r2SCAN on r2SCAN+rVV10 geometries gives a surface Rh atom (bonded to 9 Rh, and to Mo of the adsorbate; 0.1 Å above the adsorbate-free surface's top heavy atom) beside intact adsorbed MoF6 on clean Rh(111) (1.01 nm⁻² coverage) a ground-state partial charge on Rh from Bader analysis of -0.17 e and an atoms-in-molecules (AIM) charge on Rh with the core vacancy present and its charge counted of -0.26 e.

r²SCAN predicts that Si at an W site in a-W₂C (averaged over sites) (remark: not checked against measurements; a learned potential made the glass; only 2 sites gave a value; sites were chosen for an easy hop of the host's atom) has a vacancy binding energy, Eb, with a neighbouring W vacancy (positive if attractive) of -0.85 eV, an Em (hop into adjacent W vacancy) of 0.65 eV and a vacancy-mechanism activation energy referenced to W self-diffusion, ΔEm − Eb with Eb positive for attraction of 0.81 eV.

r2SCAN with semicore states gives a Zn atom (bonded to 4 O at 1.90 to 2.10 Å) in amorphous InGaZnO₄ generated with a cooling rate of 3 K/ps (defect-free, melt-quenched sample 3) (remark: such values missed their lab check; a learned potential made the glass) a ⁶⁷Zn NMR quadrupolar coupling parameter C_Q of 24.4 MHz.

r2SCAN-D4/SMD//B3LYP-D4 predicts that water-induced Ge–Ge bond scission in the GeH₂(OH)-GeH₃ cluster model of germanium in aqueous solution (direct mechanism in pure water, no adduct, 3 extra explicit H2O) (remark: this method missed its lab check; in ωB97M-V/SMD it lies below a neighboring minimum, so is no barrier from that side) has a Gibbs energy ΔG of transition state 2 (transfer of hydrogen) relative to the infinitely separated reactants at 25 °C of 112.8 kJ mol⁻¹.

RPBE//rev-vdW-DF2 predicts that Al(CH₃CH(CH₂)CH₃)2(acac)* → Al(CH₃CH(CH₂)CH₃)(acac)* + CH₃CH(CH₂)CH₃* on the Al/Ni-terminated NiAl(110) surface (acac: acetylacetonate) (remark: this method puts whole depositions too far uphill) has a ΔE_rxn (species adsorbed separately) of -0.89 eV.

r2SCAN-D4/SMD//B3LYP-D4 predicts that the cleavage of the Si–O bond by HF in water for the SiF₃-OSi(OSiH₃)₃ cluster model of SiO₂ (plus 3 explicit H2O, etchant conc. 1 M, proceeding associatively) (remark: this method missed its lab check; in ωB97M-V/SMD it lies below a neighboring minimum, so is no barrier from that side) has a Gibbs energy ΔG of transition state 3 (hydrogen transfer step) with respect to infinitely separated reactants at 25 °C of -6.0 kJ mol⁻¹.

optB88-vdW//rev-vdW-DF2 gives the reaction WH2(cyclo[CCHCHCHCH])(Cp)* → WH2(Cp)* + cyclo[CCHCHCHCH]* on W(110) (remark: this method puts whole depositions too far uphill) a ΔE_rxn (species adsorbed separately) of 0.25 eV.

transition-state theory on r2SCAN+rVV10 predicts that the reaction BuSH → SBu* + H* (by S-H scission, on the surface's metal atoms; BuSH = butanethiol) on Ru(0001), with a quarter layer of O in hcp hollows (2×2) (1.01 nm² cell, gas at 10 Pa) (remark: this method missed its lab check on sticking probabilities; with estimated vibrations) has an Arrhenius activation energy for reaction from the adsorbed state (250 °C) of 0.43 eV, a lg(A/s⁻¹) for the forward reaction of the adsorbed reactant, T = 250 °C of 13.1, a log10 of the surface reaction rate constant relative to the adsorbed state, k in s⁻¹, T = 250 °C of 8.9, a lg(k_rev/s⁻¹), T = 250 °C of 1.7 and a log10 of the reactive uptake coefficient at 250 °C of 0.0.